- orthorhombic bismuth sulphide, +1.5% biaxial strain in the (100) plane: LDA hole mass (harmonic mean over directions) 1.555 m_e
- CCl3F3Sn (space group C2/m): r2SCAN+D3(BJ) (remark: doubtful) hole mass (harmonic mean over directions) 3.371 m_e
- C₆H₄Br₂O₂Te (space group Pc), on the lattice of C6H4Br2O2Se: MS0 hole mass (harmonic mean over directions) 1.938 m_e
- C₁₆H₁₁ClO (space group P1): r2SCAN+D3(BJ) hole mass (harmonic mean over directions) 2.605 m_e
- C₆H₁₄N₄O₆ (space group P2₁/c): HSE06+D3 (remark: doubtful) hole mass (harmonic mean over directions) 5.911 m_e
- diantimony trisulfide (Sb₂S₃) (space group R-3c), at 1.5 GPa: GGA-PBEsol (remark: doubtful: it relaxed to a cell whose proportions differ from the given one's by over 8%) hole mass (harmonic mean over directions) 0.230 m_e, median energy of the optical transitions 2.629 eV
- langasite-type La₃Ga₅SnO₁₄, -1% biaxial strain in the (0001) plane: r²SCAN hole mass (harmonic mean over directions) 3.164 m_e, energy relative to the unstrained cell 2.086 meV/atom, mean in-plane stress, positive in tension -2.164 GPa
- C₆H₁₂Se₂ (space group P-1): r2SCAN+D3(BJ)-ATM (remark: doubtful) hole mass (harmonic mean over directions) 4.155 m_e
- MgCdMn₂Te₄ (space group R3m): HSE12s (remark: not the ground state) hole mass (harmonic mean over directions) 0.332 m_e, largest spin moment on one atom 4.767 μB
- HfZr₂Se₆ (space group P-31c), -1% biaxial strain in the (0001) plane: r2SCAN+D3(BJ) hole mass (harmonic mean over directions) 0.266 m_e, energy relative to the unstrained cell 2.382 meV/atom, mean in-plane stress, positive in tension -1.472 GPa
- antimonyl bromide (SbOBr) (space group P4/nmm), +4.5% biaxial strain in the (001) plane: LDA (VWN) hole mass (harmonic mean over directions) 0.888 m_e
- C₄H₅N₃O₂ (space group P1), at 8 GPa: r2SCAN+D3(BJ)-ATM hole mass (harmonic mean over directions) 1.381 m_e
- Sr₄HgPb₂ (space group R-3m): r²SCAN hole mass (harmonic mean over directions) 0.181 m_e, shear modulus (Hill average) 19.94 GPa, Young's modulus (Hill average) 48.38 GPa, elastic constant C11 54.66 GPa, elastic constant C12 14.80 GPa
- BaIn₂B₂O₇ (space group Cmcm): r2SCAN-L hole mass (harmonic mean over directions) 2.224 m_e
- SnGe₆Se₃Te₄ (space group R3m), +1.5% biaxial strain in the (0001) plane: r²SCAN hole mass (harmonic mean over directions) 1.289 m_e
- Cu2SrSe2 (space group P-3m1): TASK hole mass (harmonic mean over directions) 0.373 m_e